Simulation summary

compound & theory & remark & ΔE of reaction with adsorbates at infinite separation [eV] \\
\hline
step from cyclo[CCHCH(O)CHCH]* and O* (initial state) to cyclo[CCCHCH(O)CH]* and OH* (final state) on the Rh(100) facet & RPBE//rev-vdW-DF2 & not checked against measurements & 0.00 \\